{"formula": "BaSrIn₂P₂", "sg": "P3̄m1", "case": "lattice fixed to that of BaSrAg₂P₂", "xc": "DFT-r2SCAN", "average nearest-neighbor distance ⟨d_NN⟩ [Å]": 2.843, "avg. NN distance at the In site (3 neighbors) [Å]": 2.718}
{"formula": "Zr2WRu3Si3", "sg": "Amm2", "case": "+3% biaxial strain in the (001) plane, other dimensions held", "xc": "DFT-r2SCAN", "average nearest-neighbor distance ⟨d_NN⟩ [Å]": 2.564, "smallest first-neighbour distance of silicon [Å]": 2.449, "first-shell Si bond distance (max.) [Å]": 2.840}
{"formula": "BaCd₂Al", "sg": "Cmcm", "case": "lattice fixed to that of BaZn₂Al", "xc": "DFT-PBEsol", "average nearest-neighbor distance ⟨d_NN⟩ [Å]": 2.806, "avg. NN distance at the Cd site (4 neighbors) [Å]": 2.712}
{"formula": "AuZn₃", "sg": "Pmm2", "case": "lattice fixed to that of AuAg₃", "xc": "DFT-PBEsol", "average nearest-neighbor distance ⟨d_NN⟩ [Å]": 2.832, "avg. NN distance at the Zn site (12 neighbors) [Å]": 2.869}
{"formula": "Cd₃Zn₄SSe₆", "sg": "Cm", "case": "uniaxial [010] strain of +1.5%, laterally clamped", "xc": "DFT-HSE06", "average nearest-neighbor distance ⟨d_NN⟩ [Å]": 2.495, "smallest first-neighbour distance of selenium [Å]": 2.462, "first-shell Se bond distance (max.) [Å]": 2.662}
{"formula": "V₂MnSn₅Si", "sg": "C2", "case": "biaxially strained by +3.6% in the (001) plane, cell otherwise fixed", "xc": "DFT-r2SCAN", "average nearest-neighbor distance ⟨d_NN⟩ [Å]": 2.709, "smallest first-neighbour distance of manganese [Å]": 2.493, "first-shell Mn bond distance (max.) [Å]": 3.260}
{"formula": "GaB4P5", "sg": "R3m", "case": "-1.5% biaxial strain in the (0001) plane, other dimensions held", "xc": "DFT-r2SCAN", "average nearest-neighbor distance ⟨d_NN⟩ [Å]": 1.984, "smallest first-neighbour distance of phosphorus [Å]": 1.949, "first-shell P bond distance (max.) [Å]": 1.992}
{"formula": "CoTi₃Cu₄", "sg": "P4mm", "case": "under +1.8% shear between [110] and [001]", "xc": "DFT-r2SCAN", "average nearest-neighbor distance ⟨d_NN⟩ [Å]": 2.550, "smallest first-neighbour distance of titanium [Å]": 2.582, "first-shell Ti bond distance (max.) [Å]": 2.887}
{"formula": "BaAg2GeSe4", "sg": "I-42m", "case": "on the lattice of BaAg2SiSe4", "xc": "DFT-HSE06", "average nearest-neighbor distance ⟨d_NN⟩ [Å]": 2.558, "avg. NN distance at the Ge site (4 neighbors) [Å]": 2.346}
{"formula": "AgPtCu₂", "sg": "P2/c", "case": "biaxially strained by +2% in the (001) plane, cell otherwise fixed", "xc": "DFT-r2SCAN", "average nearest-neighbor distance ⟨d_NN⟩ [Å]": 2.666, "smallest first-neighbour distance of platinum [Å]": 2.662, "first-shell Pt bond distance (max.) [Å]": 2.854}
{"formula": "W₂Co₃Ag₃", "sg": "Amm2", "case": "under +2.25% shear between [100] and [001]", "xc": "DFT-r2SCAN", "average nearest-neighbor distance ⟨d_NN⟩ [Å]": 2.459, "smallest first-neighbour distance of silver [Å]": 2.614, "first-shell Ag bond distance (max.) [Å]": 2.972}
{"formula": "C14H18Ag2Cl4N2", "sg": "C2/m", "case": "+3% biaxial strain in the (001) plane, other dimensions held", "xc": "HSE06+D3", "average nearest-neighbor distance ⟨d_NN⟩ [Å]": 1.304, "smallest first-neighbour distance of nitrogen [Å]": 1.346, "first-shell N bond distance (max.) [Å]": 1.348}
{"formula": "Ti6Y2N", "sg": "P-3m1", "case": "on the lattice of Ti6In2N", "xc": "DFT-r2SCAN", "average nearest-neighbor distance ⟨d_NN⟩ [Å]": 2.240, "avg. NN distance at the Y site (12 neighbors) [Å]": 2.980}
{"formula": "BaAg₂Ge₂", "sg": "I4/mmm", "case": "uniaxial [100] strain of +2.4%, laterally clamped", "xc": "DFT-r2SCAN", "average nearest-neighbor distance ⟨d_NN⟩ [Å]": 2.801, "smallest first-neighbour distance of germanium [Å]": 2.518, "first-shell Ge bond distance (max.) [Å]": 2.765}
{"formula": "ZrNbFe₂P₂", "sg": "Pmn2₁", "case": "under +1.5% shear between [001] and [010]", "xc": "DFT-r2SCAN", "average nearest-neighbor distance ⟨d_NN⟩ [Å]": 2.368, "smallest first-neighbour distance of iron [Å]": 2.222, "first-shell Fe bond distance (max.) [Å]": 2.485}
{"formula": "Sr₂PtNiO₆", "sg": "R3̄", "case": "biaxially strained by -1.5% in the (112̄0) plane, cell otherwise fixed", "xc": "DFT-r2SCAN", "average nearest-neighbor distance ⟨d_NN⟩ [Å]": 2.019, "smallest first-neighbour distance of oxygen [Å]": 1.903, "first-shell O bond distance (max.) [Å]": 2.009}
{"formula": "Ta₃Zr₂CN₄", "sg": "P3m1", "case": "lattice fixed to that of Ta₃Nb₂CN₄", "xc": "DFT-r2SCAN", "average nearest-neighbor distance ⟨d_NN⟩ [Å]": 2.203, "avg. NN distance at the Zr site (6 neighbors) [Å]": 2.293}
{"formula": "Ir₅Zn₃", "sg": "Cmmm", "xc": "DFT-PBEsol", "average nearest-neighbor distance ⟨d_NN⟩ [Å]": 2.660, "length of lattice vector a [Å]": 7.399, "lattice parameter b [Å]": 7.821, "c-axis lattice parameter [Å]": 3.831, "avg. NN distance at the Ir site (12 neighbors) [Å]": 2.697}
{"formula": "TiV₄", "sg": "Fmmm", "case": "lattice fixed to that of TiNb₄", "xc": "DFT-PBEsol", "average nearest-neighbor distance ⟨d_NN⟩ [Å]": 2.616, "average first-shell bond length around the V site [Å]": 2.919}
{"formula": "Ce₂PdIn₈", "sg": "P4/mmm", "case": "uniaxial [100] strain of +3%, laterally clamped", "xc": "DFT-PBEsol", "average nearest-neighbor distance ⟨d_NN⟩ [Å]": 3.032, "smallest first-neighbour distance of indium [Å]": 2.769, "first-shell In bond distance (max.) [Å]": 3.340}
{"formula": "Ga₂AlN₂P", "sg": "P6₃mc", "case": "uniaxial [11̄00] strain of -4.5%, laterally clamped", "xc": "r2SCAN+rVV10", "average nearest-neighbor distance ⟨d_NN⟩ [Å]": 1.964, "smallest first-neighbour distance of gallium [Å]": 1.933, "first-shell Ga bond distance (max.) [Å]": 2.011}
{"formula": "MnZn₂WO₆", "sg": "P1", "case": "120° spin-spiral state", "xc": "DFT-PBEsol", "average nearest-neighbor distance ⟨d_NN⟩ [Å]": 1.926}
{"formula": "ZrNiGa", "sg": "P6̄2m", "case": "lattice fixed to that of TiNiGa", "xc": "DFT-r2SCAN", "average nearest-neighbor distance ⟨d_NN⟩ [Å]": 2.468, "avg. NN distance at the Zr site (13 neighbors) [Å]": 2.786}
{"formula": "Pb₅SnSe₆", "sg": "P3̄m1", "case": "biaxially strained by +3% in the (112̄0) plane, cell otherwise fixed", "xc": "DFT-HSE06", "average nearest-neighbor distance ⟨d_NN⟩ [Å]": 3.111, "smallest first-neighbour distance of tin [Å]": 3.070, "first-shell Sn bond distance (max.) [Å]": 3.121}